Computed values

r²SCAN run on tetragonal Al4 Ca2 Co1 Ge2 (space group #139) finished: plasma frequency = 3.0 eV, root-mean-square Fermi velocity = 0.52 ×10⁶ m/s, density of states at the Fermi level for both spins = 0.24 per eV per atom, λ = 0.26, electron–phonon transport coupling constant λtr = 0.28, phonon energy ħω where cumulative λtr(ω) reaches λtr/2 = 26 meV
r²SCAN run on hexagonal Ca1 Pb1 Pd1 (space group #189) finished: a-axis plasma energy = 3.4 eV, c-axis plasma frequency = 4.3 eV
r²SCAN run on Hf2ZrN (space group Cmmm) finished: plasma frequency = 3.7 eV, root-mean-square Fermi velocity = 0.49 ×10⁶ m/s, density of states at the Fermi level for both spins = 0.39 per eV per atom, λ = 0.30, electron–phonon transport coupling constant λtr = 0.35, phonon energy ħω where cumulative λtr(ω) reaches λtr/2 = 20 meV
r²SCAN run on tetragonal Ag2 Ir1 Mg2 (space group #139) finished: a-axis plasma energy = 6.0 eV, c-axis plasma frequency = 6.5 eV
r²SCAN run on orthorhombic molybdenum diphosphide (MoP2) (space group #36) finished: a-axis plasma energy = 2.1 eV, Drude plasma frequency along b = 1.8 eV, c-axis plasma frequency = 2.4 eV
r²SCAN run on Sc5Ru4Pd (space group P4/mmm) finished: a-axis plasma energy = 5.7 eV, c-axis plasma frequency = 5.3 eV
r²SCAN run on rhombohedral La3 Mg1 Ni8 (space group #160) finished: plasma frequency = 2.0 eV, root-mean-square Fermi velocity = 0.22 ×10⁶ m/s, density of states at the Fermi level for both spins = 0.51 per eV per atom, λ = 0.25, electron–phonon transport coupling constant λtr = 0.26, phonon energy ħω where cumulative λtr(ω) reaches λtr/2 = 15 meV
r²SCAN run on tetragonal B2 Rh5 Sc2 Si1 (space group #127) finished: plasma frequency = 3.2 eV, root-mean-square Fermi velocity = 0.52 ×10⁶ m/s, logarithmic average phonon frequency ω_log = 17 meV, coupling-weighted RMS phonon energy = 25 meV, electron-phonon coupling constant λ times mean square phonon energy = 170 meV², energy below which phonons contribute 50% of the EPC constant λ = 14 meV
GGA-PBEsol run on cubic N1 Ni8 (space group #225) finished: majority-spin plasma energy = 2.2 eV, majority-spin density of states at the Fermi level = 0.41 per eV per atom, electron-phonon coupling strength in the majority-spin channel = 0.23, transport e-ph coupling strength of majority-spin electrons = 0.23, spin-resolved plasma frequency (minority channel) = 2.0 eV, N(EF) for minority spin = 0.70 per eV per atom
r²SCAN run on Mo2Zn9Ga3 (space group P-3m1) finished: plasma frequency = 4.2 eV, root-mean-square Fermi velocity = 0.66 ×10⁶ m/s, density of states at the Fermi level for both spins = 0.24 per eV per atom, λ = 0.37, electron–phonon transport coupling constant λtr = 0.41, phonon energy ħω where cumulative λtr(ω) reaches λtr/2 = 17 meV
PBEsol+SOC run on Li5Tl2 (space group R-3m) finished: plasma frequency = 5.2 eV, root-mean-square Fermi velocity = 0.74 ×10⁶ m/s, density of states at the Fermi level for both spins = 0.33 per eV per atom, λ = 0.55, electron–phonon transport coupling constant λtr = 0.55, phonon energy ħω where cumulative λtr(ω) reaches λtr/2 = 6.1 meV
GGA-PBEsol run on tetragonal Al2 Mn1 Ti1 (space group #123) finished: majority-spin plasma energy = 3.0 eV, majority-spin density of states at the Fermi level = 0.31 per eV per atom, electron-phonon coupling strength in the majority-spin channel = 0.31, transport e-ph coupling strength of majority-spin electrons = 0.32, spin-resolved plasma frequency (minority channel) = 2.9 eV, N(EF) for minority spin = 0.37 per eV per atom
r²SCAN run on L21 ScAg2In finished: plasma frequency = 4.7 eV, root-mean-square Fermi velocity = 0.63 ×10⁶ m/s, density of states at the Fermi level for both spins = 0.41 per eV per atom, λ = 0.34, electron–phonon transport coupling constant λtr = 0.39, phonon energy ħω where cumulative λtr(ω) reaches λtr/2 = 7.9 meV
r²SCAN run on Y3Mg7Ru (space group P63/mmc) finished: a-axis plasma energy = 2.9 eV, c-axis plasma frequency = 3.2 eV
PBEsol+SOC run on Sr2Pt2Cu (space group Immm) finished: a-axis plasma energy = 3.7 eV, Drude plasma frequency along b = 4.6 eV, c-axis plasma frequency = 3.1 eV
r²SCAN run on orthorhombic Ge2 Lu1 Ni1 (space group #63) finished: plasma frequency = 4.8 eV, root-mean-square Fermi velocity = 0.64 ×10⁶ m/s, density of states at the Fermi level for both spins = 0.36 per eV per atom, λ = 0.51, electron–phonon transport coupling constant λtr = 0.52, phonon energy ħω where cumulative λtr(ω) reaches λtr/2 = 12 meV
r²SCAN run on hexagonal B2 Rh3 Y1 (space group #191) finished: plasma frequency = 4.9 eV, root-mean-square Fermi velocity = 0.58 ×10⁶ m/s, density of states at the Fermi level for both spins = 0.36 per eV per atom, λ = 0.72, electron–phonon transport coupling constant λtr = 0.79, phonon energy ħω where cumulative λtr(ω) reaches λtr/2 = 11 meV
PBEsol+SOC run on BaPtSb (space group P-6m2) finished: plasma frequency = 4.2 eV, root-mean-square Fermi velocity = 0.50 ×10⁶ m/s, logarithmic average phonon frequency ω_log = 7.0 meV, coupling-weighted RMS phonon energy = 8.8 meV, electron-phonon coupling constant λ times mean square phonon energy = 67 meV², energy below which phonons contribute 50% of the EPC constant λ = 6.2 meV
r²SCAN run on tetragonal Al4 Co1 Ge2 Sc2 (space group #139) finished: plasma frequency = 3.0 eV, root-mean-square Fermi velocity = 0.52 ×10⁶ m/s, logarithmic average phonon frequency ω_log = 23 meV, coupling-weighted RMS phonon energy = 25 meV, electron-phonon coupling constant λ times mean square phonon energy = 110 meV², energy below which phonons contribute 50% of the EPC constant λ = 24 meV
r²SCAN run on rhombohedral tin triphosphide (SnP3) (space group #166) finished: a-axis plasma energy = 3.2 eV, c-axis plasma frequency = 4.5 eV
r²SCAN run on NiGaSn (space group F-43m) finished: plasma frequency = 7.4 eV, root-mean-square Fermi velocity = 1.07 ×10⁶ m/s, density of states at the Fermi level for both spins = 0.31 per eV per atom, λ = 0.34, electron–phonon transport coupling constant λtr = 0.34, phonon energy ħω where cumulative λtr(ω) reaches λtr/2 = 17 meV
r²SCAN run on hexagonal B8 Nb7 Ru6 (space group #175) finished: plasma frequency = 2.6 eV, root-mean-square Fermi velocity = 0.26 ×10⁶ m/s, density of states at the Fermi level for both spins = 0.42 per eV per atom, λ = 0.51, electron–phonon transport coupling constant λtr = 0.51, phonon energy ħω where cumulative λtr(ω) reaches λtr/2 = 25 meV
r²SCAN run on cubic Ga12 Pt1 Y4 (space group #229) finished: plasma frequency = 3.6 eV, root-mean-square Fermi velocity = 0.64 ×10⁶ m/s, density of states at the Fermi level for both spins = 0.22 per eV per atom, λ = 0.34, electron–phonon transport coupling constant λtr = 0.34, phonon energy ħω where cumulative λtr(ω) reaches λtr/2 = 15 meV
r²SCAN run on tetragonal Pt4 Si1 (space group #129) finished: plasma frequency = 5.5 eV, root-mean-square Fermi velocity = 0.62 ×10⁶ m/s, logarithmic average phonon frequency ω_log = 12 meV, coupling-weighted RMS phonon energy = 16 meV, electron-phonon coupling constant λ times mean square phonon energy = 70 meV², energy below which phonons contribute 50% of the EPC constant λ = 11 meV
r²SCAN run on trigonal Au1 Ge2 Pt1 Sc2 (space group #156) finished: plasma frequency = 3.8 eV, root-mean-square Fermi velocity = 0.59 ×10⁶ m/s, density of states at the Fermi level for both spins = 0.28 per eV per atom, λ = 0.29, electron–phonon transport coupling constant λtr = 0.32, phonon energy ħω where cumulative λtr(ω) reaches λtr/2 = 13 meV
r²SCAN run on Sc5AsSe4 (space group Immm) finished: plasma frequency = 5.2 eV, root-mean-square Fermi velocity = 0.62 ×10⁶ m/s, logarithmic average phonon frequency ω_log = 15 meV, coupling-weighted RMS phonon energy = 18 meV, electron-phonon coupling constant λ times mean square phonon energy = 190 meV², energy below which phonons contribute 50% of the EPC constant λ = 15 meV
PBEsol+SOC run on YAuSn (space group P63mc) finished: plasma frequency = 1.7 eV, root-mean-square Fermi velocity = 0.40 ×10⁶ m/s, logarithmic average phonon frequency ω_log = 11 meV, coupling-weighted RMS phonon energy = 13 meV, electron-phonon coupling constant λ times mean square phonon energy = 19 meV², energy below which phonons contribute 50% of the EPC constant λ = 10 meV
r²SCAN run on hexagonal Ga1 Pt1 Th1 (space group #189) finished: a-axis plasma energy = 2.4 eV, c-axis plasma frequency = 3.6 eV
r²SCAN run on tetragonal In3 Mg1 Sr1 (space group #119) finished: plasma frequency = 4.3 eV, root-mean-square Fermi velocity = 0.92 ×10⁶ m/s, logarithmic average phonon frequency ω_log = 8.9 meV, coupling-weighted RMS phonon energy = 12 meV, electron-phonon coupling constant λ times mean square phonon energy = 46 meV², energy below which phonons contribute 50% of the EPC constant λ = 7.2 meV
r²SCAN run on orthorhombic B2 Co1 Mo2 (space group #71) finished: plasma frequency = 4.2 eV, root-mean-square Fermi velocity = 0.36 ×10⁶ m/s, density of states at the Fermi level for both spins = 0.54 per eV per atom, λ = 0.35, electron–phonon transport coupling constant λtr = 0.39, phonon energy ħω where cumulative λtr(ω) reaches λtr/2 = 27 meV
r²SCAN run on hexagonal Ho3 Rh9 Si2 Sn3 (space group #189) finished: plasma frequency = 2.4 eV, root-mean-square Fermi velocity = 0.45 ×10⁶ m/s, logarithmic average phonon frequency ω_log = 11 meV, coupling-weighted RMS phonon energy = 16 meV, electron-phonon coupling constant λ times mean square phonon energy = 51 meV², energy below which phonons contribute 50% of the EPC constant λ = 9.9 meV
r²SCAN run on tetragonal Ni1 P1 Zr4 (space group #124) finished: plasma frequency = 2.7 eV, root-mean-square Fermi velocity = 0.26 ×10⁶ m/s, density of states at the Fermi level for both spins = 0.81 per eV per atom, λ = 0.58, electron–phonon transport coupling constant λtr = 0.59, phonon energy ħω where cumulative λtr(ω) reaches λtr/2 = 18 meV